Simulation summary

low-density a-InGaZnO4 model with ρ = 5.24 g·cm⁻³, O atom (of those within 4 Å) whose 1s level changes most at an O vacancy (charge +2)
functional: r2SCAN with half a core hole
remark: such values missed their lab check; a learned potential made the glass; some sites aren't minima in HSE06; most sites include a lasting rearrangement of the glass
mean shift of the O K-edge absorption onset for the 3 sites coordinated by 1 Ga and 2 Zn, relative to the same atom in the defect-free structure: -0.60 eV
mean shift of the O K-edge absorption onset for the 3 sites coordinated by 2 In and 1 Ga, relative to the same atom in the defect-free structure: -0.17 eV
per-atom defect-induced shift of the O K-edge onset, averaged over the 3 O sites coordinated by 2 In, 1 Ga and 1 Zn: -0.31 eV
mean shift of the O K-edge absorption onset for the 4 sites coordinated by 2 In and 1 Zn, relative to the same atom in the defect-free structure: -0.29 eV
mean shift of the O K-edge absorption onset for the 3 sites coordinated by 2 In and 2 Zn, relative to the same atom in the defect-free structure: 0.18 eV
per-atom defect-induced shift of the O K-edge onset, averaged over the 5 O sites coordinated by 1 In, 1 Ga and 1 Zn: 0.01 eV

a-Ga-Zn-O (cation ratio Ga:Zn = 5:1), O atom (of a hydroxyl; neighbours Ga at 1.88 Å (which has 4 O), Ga at 1.91 Å (5 O); H at 0.997 Å; 1.0 Å from the defect) at interstitial H (charge +1; as a hydroxyl; nearest metals Ga at 2.5 Å, Ga at 2.6 Å, Ga at 2.6 Å, Ga at 2.7 Å and Ga at 3.3 Å)
functional: r2SCAN with half a core hole
remark: such values missed their lab check; a learned potential made the glass; includes a lasting rearrangement of the glass
O K-edge XAS onset shift vs. the same atom in the defect-free structure: 0.90 eV
ΔE_centroid (O K-edge XAS, relative to the same atom without the defect): 1.36 eV

amorphous indium gallium zinc oxide with an atomic ratio of In:Ga:Zn = 2:3:1, O atom (neighbours Zn at 1.98 Å (which has 5 O), In at 2.14 Å (6 O), In at 2.22 Å (4 O), In at 2.35 Å (6 O); 3.53 Å from the defect) at an O vacancy (charge 0; the missing O was bonded to 1 In, 1 Ga and 1 Zn; nearest metals In at 1.8 Å, Ga at 2.0 Å, Zn at 2.2 Å, In at 3.3 Å and In at 3.5 Å)
functional: LAK with a full core hole on r2SCAN geometries
remark: such values missed their lab check; a learned potential made the glass; includes a lasting rearrangement of the glass
O K-edge XAS onset shift vs. the same atom in the defect-free structure: -0.20 eV
ΔE_centroid (O K-edge XAS, relative to the same atom without the defect): 0.22 eV

a-In-Zn-O (cation ratio In:Zn = 2:1), O atom (of those within 4 Å) whose 1s level changes most at an O vacancy (charge +2)
functional: r2SCAN with half a core hole
remark: such values missed their lab check; a learned potential made the glass; some sites aren't minima in HSE06; some sites include a lasting rearrangement of the glass
site-averaged O K-edge onset shift ΔE_onset (35 sites, relative to the same atom in the defect-free cell): -0.25 eV
shift in the O K-edge onset energy relative to the same atom in the defect-free structure, lowest value among 35 sites: -1.12 eV
edge-onset shift ΔE in the O K-edge absorption spectrum versus the same atom in the defect-free host, highest of 35 sites: 0.47 eV
1σ scatter of the energy shift of the O K-edge XAS onset over 35 sites: 0.38 eV
mean shift of the O K-edge absorption onset for the 4 sites coordinated by 2 In and 1 Zn, relative to the same atom in the defect-free structure: -0.25 eV
mean shift of the O K-edge absorption onset for the 3 sites coordinated by 2 In and 2 Zn, relative to the same atom in the defect-free structure: -0.18 eV

a-In-Zn-O (cation ratio In:Zn = 1:2), O atom (neighbours In at 2.05 Å (which has 4 O), In at 2.20 Å (6 O), In at 2.45 Å (6 O), In at 2.49 Å (6 O); 2.19 Å from the defect) at an O vacancy (charge +2; the missing O was bonded to 2 In and 2 Zn; nearest metals In at 2.2 Å, Zn at 2.2 Å, In at 2.3 Å, Zn at 2.8 Å and Zn at 3.4 Å)
functional: r2SCAN with a full core hole
remark: such values missed their lab check; a learned potential made the glass
O K-edge XAS onset shift vs. the same atom in the defect-free structure: -1.05 eV
ΔE_centroid (O K-edge XAS, relative to the same atom without the defect): -0.33 eV

amorphous In-Ga-Zn oxide (In:Ga:Zn = 2:1:3), O atom (neighbours Zn at 1.89 Å (which has 5 O), Ga at 1.92 Å (4 O), Zn at 1.97 Å (4 O), In at 2.45 Å (6 O); 3.93 Å from the defect) at an O vacancy (charge +2; the missing O was bonded to 2 In, 1 Ga and 1 Zn; nearest metals In at 2.2 Å, Ga at 2.3 Å, In at 2.3 Å, Zn at 2.9 Å and Zn at 3.4 Å)
functional: r2SCAN with half a core hole
remark: such values missed their lab check; a learned potential made the glass; includes a lasting rearrangement of the glass
O K-edge XAS onset shift vs. the same atom in the defect-free structure: 0.01 eV
ΔE_centroid (O K-edge XAS, relative to the same atom without the defect): 0.13 eV

amorphous In-Ga oxide (In:Ga = 1:2), O atom (neighbours Ga at 1.81 Å (which has 4 O), In at 2.10 Å (6 O), In at 2.11 Å (6 O); 3.83 Å from the defect) at an O vacancy (charge +2; the missing O was bonded to 1 In and 2 Ga; nearest metals Ga at 1.8 Å, Ga at 2.2 Å, In at 2.7 Å, Ga at 3.5 Å and Ga at 3.5 Å)
functional: r2SCAN with half a core hole
remark: such values missed their lab check; a learned potential made the glass; includes a lasting rearrangement of the glass
O K-edge XAS onset shift vs. the same atom in the defect-free structure: -0.31 eV
ΔE_centroid (O K-edge XAS, relative to the same atom without the defect): -0.17 eV

amorphous Ga-Zn oxide (Ga:Zn = 1:1), O atom (neighbours Ga at 1.82 Å (which has 4 O), Ga at 1.90 Å (3 O), Zn at 1.96 Å (4 O); 3.5 Å from the defect) at an O vacancy (charge 0; the missing O was bonded to 3 Ga; nearest metals Ga at 1.5 Å, Ga at 1.9 Å, Ga at 2.1 Å, Zn at 3.2 Å and Zn at 3.6 Å)
functional: r2SCAN with a full core hole
remark: such values missed their lab check; a learned potential made the glass; includes a lasting rearrangement of the glass
O K-edge XAS onset shift vs. the same atom in the defect-free structure: -0.39 eV
ΔE_centroid (O K-edge XAS, relative to the same atom without the defect): 0.01 eV

amorphous indium gallium zinc oxide with an atomic ratio of In:Ga:Zn = 1:4:1, O atom (neighbours Ga at 1.86 Å (which has 4 O), Ga at 1.90 Å (4 O), Ga at 2.03 Å (5 O); 2.52 Å from the defect) at an O vacancy (charge +2; the missing O was bonded to 1 In and 2 Ga; nearest metals Ga at 2.6 Å, In at 2.6 Å, Ga at 2.8 Å, Ga at 3.0 Å and Ga at 3.2 Å)
functional: LAK with a full core hole on r2SCAN geometries
remark: such values missed their lab check; a learned potential made the glass
O K-edge XAS onset shift vs. the same atom in the defect-free structure: 0.34 eV
ΔE_centroid (O K-edge XAS, relative to the same atom without the defect): -0.34 eV

amorphous In-Ga-Zn oxide (In:Ga:Zn = 2:1:1), O atom (of a hydroxyl; neighbours In at 2.10 Å (which has 5 O), In at 2.17 Å (5 O), In at 2.27 Å (6 O); H at 0.997 Å; 1.0 Å from the defect) at interstitial H (charge +1; as a hydroxyl; nearest metals In at 2.4 Å, In at 2.5 Å, Ga at 2.6 Å, In at 2.8 Å and In at 3.0 Å)
functional: r2SCAN with a full core hole
remark: such values missed their lab check; a learned potential made the glass
O K-edge XAS onset shift vs. the same atom in the defect-free structure: 2.18 eV
ΔE_centroid (O K-edge XAS, relative to the same atom without the defect): 1.01 eV

amorphous indium gallium zinc oxide with an atomic ratio of In:Ga:Zn = 3:1:1, O atom (neighbours Ga at 1.90 Å (which has 5 O), In at 2.01 Å (4 O), In at 2.03 Å (5 O); 2.67 Å from the defect) at an O vacancy (charge 0; the missing O was bonded to 4 In; nearest metals In at 1.9 Å, In at 2.3 Å, In at 2.6 Å, In at 2.6 Å and In at 2.8 Å)
functional: LAK with a full core hole on r2SCAN geometries
remark: such values missed their lab check; a learned potential made the glass; it may ionize in a larger cell
O K-edge XAS onset shift vs. the same atom in the defect-free structure: -0.36 eV
ΔE_centroid (O K-edge XAS, relative to the same atom without the defect): -0.01 eV

amorphous indium gallium zinc oxide with an atomic ratio of In:Ga:Zn = 3:2:1, O atom (of a hydroxyl; neighbours Ga at 1.85 Å (which has 4 O), Zn at 2.18 Å (5 O); H at 0.972 Å; 0.97 Å from the defect) at interstitial H (charge +1; as a hydroxyl; nearest metals Ga at 2.4 Å, Zn at 2.5 Å, Ga at 3.1 Å, In at 3.2 Å and Zn at 3.7 Å)
functional: r2SCAN with half a core hole
remark: such values missed their lab check; a learned potential made the glass
O K-edge XAS onset shift vs. the same atom in the defect-free structure: 2.38 eV
ΔE_centroid (O K-edge XAS, relative to the same atom without the defect): 1.34 eV

a-Ga-Zn-O (cation ratio Ga:Zn = 2:1), O atom (of a hydroxyl; neighbours Ga at 1.90 Å (which has 4 O), Ga at 1.93 Å (4 O); H at 1.000 Å; 1.0 Å from the defect) at interstitial H (charge +1; as a hydroxyl; nearest metals Ga at 2.4 Å, Zn at 2.5 Å, Ga at 2.5 Å, Ga at 2.6 Å and Zn at 3.3 Å)
functional: LAK with a full core hole on r2SCAN geometries
remark: such values missed their lab check; a learned potential made the glass
O K-edge XAS onset shift vs. the same atom in the defect-free structure: 2.35 eV
ΔE_centroid (O K-edge XAS, relative to the same atom without the defect): 1.38 eV

a-In-Ga-O (cation ratio In:Ga = 3:1), O atom (neighbours In at 2.12 Å (which has 5 O), In at 2.22 Å (6 O), In at 2.26 Å (6 O), In at 2.26 Å (6 O); 2.33 Å from the defect) at an O vacancy (charge +2; the missing O was bonded to 2 In and 1 Ga; nearest metals Ga at 2.3 Å, In at 2.5 Å, In at 2.5 Å, Ga at 2.6 Å and In at 2.9 Å)
functional: r2SCAN with a full core hole
remark: such values missed their lab check; a learned potential made the glass
O K-edge XAS onset shift vs. the same atom in the defect-free structure: -0.02 eV
ΔE_centroid (O K-edge XAS, relative to the same atom without the defect): -0.29 eV

a-In-Zn-O (cation ratio In:Zn = 1:5), O atom (of a hydroxyl; neighbours Zn at 2.02 Å (which has 4 O), Zn at 2.04 Å (4 O), Zn at 2.20 Å (5 O); H at 0.972 Å; 0.97 Å from the defect) at interstitial H (charge +1; as a hydroxyl; nearest metals Zn at 2.4 Å, Zn at 2.4 Å, Zn at 2.6 Å, Zn at 2.7 Å and Zn at 2.7 Å)
functional: r2SCAN with a full core hole
remark: such values missed their lab check; a learned potential made the glass
O K-edge XAS onset shift vs. the same atom in the defect-free structure: 1.73 eV
ΔE_centroid (O K-edge XAS, relative to the same atom without the defect): 0.67 eV

a-Ga-Zn-O (cation ratio Ga:Zn = 1:2), O atom (neighbours Ga at 1.81 Å (which has 3 O), Ga at 1.85 Å (4 O), Zn at 1.92 Å (3 O); 2.54 Å from the defect) at an O vacancy (charge 0; the missing O was bonded to 3 Ga and 1 Zn; nearest metals Ga at 1.6 Å, Ga at 1.7 Å, Ga at 2.1 Å, Zn at 2.4 Å and Ga at 3.1 Å)
functional: r2SCAN with half a core hole
remark: such values missed their lab check; a learned potential made the glass
O K-edge XAS onset shift vs. the same atom in the defect-free structure: -0.85 eV
ΔE_centroid (O K-edge XAS, relative to the same atom without the defect): -0.16 eV

amorphous Ga2O3, O atom (neighbours Ga at 1.89 Å (which has 4 O), Ga at 1.91 Å (4 O), Ga at 2.01 Å (5 O); 1.68 Å from the defect) at an O vacancy (charge +2; the missing O was bonded to 3 Ga; nearest metals Ga at 1.6 Å, Ga at 2.0 Å, Ga at 2.1 Å, Ga at 3.6 Å and Ga at 3.6 Å)
functional: r2SCAN with half a core hole
remark: such values missed their lab check; a learned potential made the glass; includes a lasting rearrangement of the glass
O K-edge XAS onset shift vs. the same atom in the defect-free structure: 0.40 eV
ΔE_centroid (O K-edge XAS, relative to the same atom without the defect): -0.38 eV

amorphous In-Ga-Zn oxide (In:Ga:Zn = 2:1:2), O atom (neighbours Ga at 1.90 Å (which has 4 O), Zn at 2.02 Å (4 O), In at 2.13 Å (5 O), In at 2.32 Å (5 O); 1.67 Å from the defect) at an O vacancy (charge +2; the missing O was bonded to 2 In, 1 Ga and 1 Zn; nearest metals Ga at 1.6 Å, Zn at 2.1 Å, In at 2.6 Å, In at 2.8 Å and Zn at 3.4 Å)
functional: r2SCAN with half a core hole
remark: such values missed their lab check; a learned potential made the glass
O K-edge XAS onset shift vs. the same atom in the defect-free structure: 0.14 eV
ΔE_centroid (O K-edge XAS, relative to the same atom without the defect): -0.18 eV

amorphous indium gallium zinc oxide with an atomic ratio of In:Ga:Zn = 1:3:6, O atom (neighbours Zn at 1.91 Å (which has 4 O), In at 2.09 Å (5 O), In at 2.10 Å (5 O); 1.72 Å from the defect) at an O vacancy (charge +2; the missing O was bonded to 3 In and 1 Zn; nearest metals Zn at 2.4 Å, In at 2.4 Å, In at 2.5 Å, In at 2.7 Å and In at 2.9 Å)
functional: LAK with a full core hole on r2SCAN geometries
remark: such values missed their lab check; a learned potential made the glass; includes a lasting rearrangement of the glass
O K-edge XAS onset shift vs. the same atom in the defect-free structure: -0.69 eV
ΔE_centroid (O K-edge XAS, relative to the same atom without the defect): 0.39 eV

amorphous In-Ga-Zn oxide (In:Ga:Zn = 1:1:2), O atom (of those within 4 Å) whose 1s level changes most at an O vacancy (charge 0)
functional: LAK with a full core hole on r2SCAN geometries
remark: such values missed their lab check; a learned potential made the glass; some sites may ionize in a larger cell; some sites aren't minima in HSE06; some sites include a lasting rearrangement of the glass
site-averaged O K-edge onset shift ΔE_onset (32 sites, relative to the same atom in the defect-free cell): -0.16 eV
shift in the O K-edge onset energy relative to the same atom in the defect-free structure, lowest value among 32 sites: -0.78 eV
edge-onset shift ΔE in the O K-edge absorption spectrum versus the same atom in the defect-free host, highest of 32 sites: 0.71 eV
1σ scatter of the energy shift of the O K-edge XAS onset over 32 sites: 0.36 eV
mean shift of the O K-edge absorption onset for the 4 sites coordinated by 2 Ga and 1 Zn, relative to the same atom in the defect-free structure: -0.12 eV
mean shift of the O K-edge absorption onset for the 3 sites coordinated by 1 Ga and 3 Zn, relative to the same atom in the defect-free structure: -0.11 eV

amorphous In2O3 (a-In2O3), O atom (neighbours In at 2.05 Å (which has 4 O), In at 2.09 Å (5 O), In at 2.10 Å (6 O); 2.91 Å from the defect) at an O vacancy (charge 0; the missing O was bonded to 4 In; nearest metals In at 1.9 Å, In at 2.1 Å, In at 2.3 Å, In at 2.8 Å and In at 3.9 Å)
functional: r2SCAN with a full core hole
remark: such values missed their lab check; a learned potential made the glass; the structure isn't a minimum in HSE06; it may ionize in a larger cell
O K-edge XAS onset shift vs. the same atom in the defect-free structure: -0.47 eV
ΔE_centroid (O K-edge XAS, relative to the same atom without the defect): -0.10 eV

a-In-Zn-O (cation ratio In:Zn = 5:1), O atom (neighbours Zn at 2.03 Å (which has 4 O), In at 2.15 Å (5 O), In at 2.28 Å (5 O), In at 2.32 Å (5 O); 2.6 Å from the defect) at an O vacancy (charge +2; the missing O was bonded to 4 In and 1 Zn; nearest metals Zn at 2.2 Å, In at 2.5 Å, In at 2.6 Å, In at 2.7 Å and In at 2.8 Å)
functional: r2SCAN with a full core hole
remark: such values missed their lab check; a learned potential made the glass
O K-edge XAS onset shift vs. the same atom in the defect-free structure: -0.16 eV
ΔE_centroid (O K-edge XAS, relative to the same atom without the defect): 0.07 eV

amorphous indium gallium zinc oxide with an atomic ratio of In:Ga:Zn = 1:2:1, O atom (neighbours Ga at 1.87 Å (which has 4 O), Zn at 2.08 Å (4 O), In at 2.18 Å (6 O), In at 2.40 Å (6 O); 2.6 Å from the defect) at an O vacancy (charge +2; the missing O was bonded to 1 In and 2 Ga; nearest metals In at 2.4 Å, Ga at 2.4 Å, Zn at 2.7 Å, Zn at 2.8 Å and Zn at 3.0 Å)
functional: r2SCAN with half a core hole
remark: such values missed their lab check; a learned potential made the glass
O K-edge XAS onset shift vs. the same atom in the defect-free structure: -0.24 eV
ΔE_centroid (O K-edge XAS, relative to the same atom without the defect): -0.32 eV

a-In-Ga-O (cation ratio In:Ga = 1:1), O atom (neighbours Ga at 2.01 Å (which has 4 O), In at 2.17 Å (5 O), In at 2.19 Å (6 O), In at 2.22 Å (5 O); 1.63 Å from the defect) at an O vacancy (charge +2; the missing O was bonded to 4 In; nearest metals In at 2.1 Å, In at 2.2 Å, In at 2.2 Å, In at 2.2 Å and Ga at 3.4 Å)
functional: r2SCAN with half a core hole
remark: such values missed their lab check; a learned potential made the glass
O K-edge XAS onset shift vs. the same atom in the defect-free structure: 0.17 eV
ΔE_centroid (O K-edge XAS, relative to the same atom without the defect): -0.27 eV

amorphous indium gallium zinc oxide with an atomic ratio of In:Ga:Zn = 4:2:3, O atom (of a hydroxyl; neighbours Zn at 1.98 Å (which has 4 O), In at 2.17 Å (5 O), In at 2.58 Å (5 O); H at 0.982 Å; 0.98 Å from the defect) at interstitial H (charge +1; as a hydroxyl; nearest metals Zn at 2.5 Å, In at 2.6 Å, In at 2.9 Å, In at 3.1 Å and Ga at 3.2 Å)
functional: LAK with a full core hole on r2SCAN geometries
remark: such values missed their lab check; a learned potential made the glass
O K-edge XAS onset shift vs. the same atom in the defect-free structure: 2.06 eV
ΔE_centroid (O K-edge XAS, relative to the same atom without the defect): 0.46 eV

amorphous In-Ga-Zn oxide (In:Ga:Zn = 3:1:2), O atom (of a hydroxyl; neighbours Zn at 1.99 Å (which has 4 O), In at 2.16 Å (6 O), Ga at 2.30 Å (5 O); H at 0.973 Å; 0.97 Å from the defect) at interstitial H (charge +1; as a hydroxyl; nearest metals Zn at 2.5 Å, In at 2.7 Å, Ga at 2.8 Å, Ga at 3.0 Å and In at 3.1 Å)
functional: LAK with a full core hole on r2SCAN geometries
remark: such values missed their lab check; a learned potential made the glass; the structure isn't a minimum in HSE06
O K-edge XAS onset shift vs. the same atom in the defect-free structure: 2.35 eV
ΔE_centroid (O K-edge XAS, relative to the same atom without the defect): 0.64 eV

a-In-Zn-O (cation ratio In:Zn = 1:1), O atom (neighbours Zn at 1.89 Å (which has 3 O), Zn at 1.99 Å (4 O), Zn at 2.10 Å (6 O), In at 2.19 Å (6 O); 2.65 Å from the defect) at an O vacancy (charge 0; the missing O was bonded to 1 In and 3 Zn; nearest metals In at 1.9 Å, Zn at 2.0 Å, Zn at 2.3 Å, Zn at 2.4 Å and In at 2.9 Å)
functional: r2SCAN with a full core hole
remark: such values missed their lab check; a learned potential made the glass; it may ionize in a larger cell
O K-edge XAS onset shift vs. the same atom in the defect-free structure: -0.25 eV
ΔE_centroid (O K-edge XAS, relative to the same atom without the defect): 0.05 eV

a-In-Ga-O (cation ratio In:Ga = 1:5), O atom (neighbours Ga at 1.88 Å (which has 4 O), Ga at 1.89 Å (4 O), Ga at 1.98 Å (4 O); 2.21 Å from the defect) at an O vacancy (charge +2; the missing O was bonded to 1 In and 2 Ga; nearest metals Ga at 2.1 Å, Ga at 2.4 Å, In at 2.5 Å, Ga at 3.6 Å and Ga at 3.6 Å)
functional: r2SCAN with half a core hole
remark: such values missed their lab check; a learned potential made the glass; includes a lasting rearrangement of the glass
O K-edge XAS onset shift vs. the same atom in the defect-free structure: 0.71 eV
ΔE_centroid (O K-edge XAS, relative to the same atom without the defect): -0.10 eV